Simulation summary

[r2SCAN+rVV10] trigonal Cr2GeTe6 (P-31m): energy of exfoliation = 29.0 meV Å⁻², E_exfol/atom = 137 meV per atom, rigid-layer exfoliation energy = 41.7 meV Å⁻², N(E_F) of the monolayer = 0.38 per eV per atom, monolayer work function = 5.42 eV
[r2SCAN+rVV10] rhombohedral CrSb3S8 (R-3m): energy of exfoliation = 18.0 meV Å⁻², E_exfol/atom = 68 meV per atom, N(E_F) of the monolayer = 0.29 per eV per atom, monolayer work function = 5.51 eV, net magnetisation M of the isolated layer = 1.95 μB per formula unit
[r2SCAN+rVV10] MgAu2F8 (C2/m): energy of exfoliation = 23.6 meV Å⁻², E_exfol/atom = 61 meV per atom, monolayer IP = 8.45 eV, E_vac − E_CBM (monolayer) = 5.98 eV
[r2SCAN+rVV10] monoclinic GeAsP (P2_1): energy of exfoliation = 25.1 meV Å⁻², E_exfol/atom = 109 meV per atom, monolayer IP = 5.76 eV, E_vac − E_CBM (monolayer) = 3.77 eV
[r2SCAN+rVV10] triclinic Nb2AgF12 (P-1): energy of exfoliation = 16.2 meV Å⁻², E_exfol/atom = 27 meV per atom, monolayer IP = 9.29 eV, E_vac − E_CBM (monolayer) = 7.91 eV
[r2SCAN+U+rVV10] Ni(AsF6)2 (P-1): energy of exfoliation = 15.5 meV Å⁻², E_exfol/atom = 23 meV per atom, monolayer IP = 10.77 eV, E_vac − E_CBM (monolayer) = 5.64 eV
[r2SCAN+rVV10] Bi3IrS6 (P21/m): energy of exfoliation = 40.0 meV Å⁻², E_exfol/atom = 112 meV per atom, rigid-layer exfoliation energy = 51.3 meV Å⁻²
[r2SCAN+rVV10] monoclinic C10H8CoN14 (C2/c): energy of exfoliation = 20.3 meV Å⁻², E_exfol/atom = 36 meV per atom, monolayer IP = 4.89 eV, E_vac − E_CBM (monolayer) = 3.32 eV
[r2SCAN+U+rVV10] monoclinic MnNi2Br6 (C2/m): energy of exfoliation = 13.5 meV Å⁻², E_exfol/atom = 54 meV per atom, exfoliation energy from a more stable stacking = 13.7 meV Å⁻², monolayer IP = 6.69 eV
[r2SCAN+rVV10] Hf2TeS6 (C2/m): energy of exfoliation = 16.0 meV Å⁻², E_exfol/atom = 63 meV per atom, exfoliation energy from a more stable stacking = 17.3 meV Å⁻²
[r2SCAN+rVV10] orthorhombic NaOH·H2O (Pbca): energy of exfoliation = 22.3 meV Å⁻², E_exfol/atom = 34 meV per atom, monolayer IP = 5.97 eV, E_vac − E_CBM (monolayer) = 0.98 eV
[r2SCAN+rVV10] monoclinic Mg3Cu2Cl8 (C2/m): energy of exfoliation = 14.6 meV Å⁻², E_exfol/atom = 52 meV per atom, monolayer IP = 5.93 eV, E_vac − E_CBM (monolayer) = 2.46 eV, overall nucleus-to-nucleus thickness of the 2D sheet = 2.91 Å
[r2SCAN+rVV10] InTe (P-6m2): energy of exfoliation = 14.6 meV Å⁻², E_exfol/atom = 59 meV per atom, monolayer IP = 5.70 eV
[r2SCAN+rVV10] trigonal Cd2GeBr6 (P-31m): energy of exfoliation = 12.3 meV Å⁻², E_exfol/atom = 57 meV per atom, monolayer IP = 6.81 eV, E_vac − E_CBM (monolayer) = 3.33 eV
[r2SCAN+rVV10] rhombohedral CaTlSeBr (R3m): energy of exfoliation = 21.3 meV Å⁻², E_exfol/atom = 82 meV per atom, rigid-layer exfoliation energy = 26.5 meV Å⁻², exfoliation energy from a more stable stacking = 21.7 meV Å⁻²
[r2SCAN+rVV10] monoclinic HgPb2O2Cl2 (C2/m): energy of exfoliation = 28.8 meV Å⁻², E_exfol/atom = 94 meV per atom, monolayer IP = 6.35 eV
[r2SCAN+rVV10] Co2PtSe6 (C2/m): energy of exfoliation = 25.9 meV Å⁻², E_exfol/atom = 92 meV per atom, exfoliation energy from a more stable stacking = 33.1 meV Å⁻², N(E_F) of the monolayer = 0.37 per eV per atom, monolayer work function = 5.60 eV
[r2SCAN+rVV10] LiPaI4 (C2/m): energy of exfoliation = 12.0 meV Å⁻², E_exfol/atom = 63 meV per atom, exfoliation energy from a more stable stacking = 12.4 meV Å⁻²
[r2SCAN+rVV10] triclinic PdO2F2 (P-1): energy of exfoliation = 18.6 meV Å⁻², E_exfol/atom = 53 meV per atom, monolayer IP = 7.73 eV, E_vac − E_CBM (monolayer) = 6.34 eV, overall nucleus-to-nucleus thickness of the 2D sheet = 2.72 Å
[r2SCAN+U+rVV10] Ti2I3Br (Pmn21): energy of exfoliation = 12.1 meV Å⁻², E_exfol/atom = 59 meV per atom, vacuum level difference between the two sides of the monolayer = 0.01 eV
[r2SCAN+rVV10] trigonal VNbCSe2 (P3m1): energy of exfoliation = 25.8 meV Å⁻², E_exfol/atom = 47 meV per atom, N(E_F) of the monolayer = 0.20 per eV per atom, band overlap energy of an isolated layer = 0.54 eV, vacuum level difference between the two sides of the monolayer = 0.17 eV
[r2SCAN+rVV10] rhombohedral SrLiTeI (R-3m): energy of exfoliation = 10.4 meV Å⁻², E_exfol/atom = 25 meV per atom, monolayer IP = 6.33 eV
[r2SCAN+rVV10] trigonal Nb2AuS4 (P3m1): energy of exfoliation = 25.2 meV Å⁻², E_exfol/atom = 35 meV per atom, exfoliation energy from a more stable stacking = 27.4 meV Å⁻², N(E_F) of the monolayer = 0.36 per eV per atom, vacuum level difference between the two sides of the monolayer = 0.10 eV
[r2SCAN+rVV10] monoclinic Li2TeO3 (lithium tellurite) (C2/c): energy of exfoliation = 18.3 meV Å⁻², E_exfol/atom = 36 meV per atom, monolayer IP = 5.71 eV